First-principles data

orthorhombic Ge2Si6Ti2VZr in C222 / PBEsol / theoretical density: 5.268 g/cm3 / average nearest-neighbor distance ⟨d_NN⟩: 2.559 Å / lattice constant a: 4.829 Å / unit cell dimension b: 8.633 Å / cell parameter along the c axis: 8.343 Å / average distance d_avg from V to the 10 nearest atoms: 2.655 Å
Ta2Nb4AsP5 in Cm, neutral P vacancy (site 4 of 5), 36-atom cell / PBE / theoretical gap between the highest occupied and lowest unoccupied levels: 0.000 eV
monoclinic ordered Ge0.5Si2.5N4 in Pm / PBE / theoretical width of the largest electronic gap close to E_F: 4.126 eV / theoretical gap between the highest occupied and lowest unoccupied levels: 4.126 eV
CuAl7 in Pmmm / PBEsol / lattice constant a: 2.816 Å / unit cell dimension b: 3.891 Å / cell parameter along the c axis: 11.30 Å / theoretical density: 3.386 g/cm3 / average nearest-neighbor distance ⟨d_NN⟩: 2.737 Å / minimum distance between any two atoms: 2.630 Å
GeSb2Se2Te2 in R3m, sheet, 1 layer / HSE06 / theoretical band-gap energy: 0.67 eV
trigonal AlGaInN3 (11-20) surface in P3m1, 6.6 Å film / PBE+D3 / CBM depth below vacuum: 4.32 eV
hcp Pd in P63/mmc, (0001) surface, 9.1 Å film / PW91 / DOS within ~0.2 eV of E_F: 2.370 states/eV per atom
rhombohedral GeSb2SeTe3 in R3m / rev-vdW-DF2 / lattice constant a: 4.219 Å / cell parameter along the c axis: 40.71 Å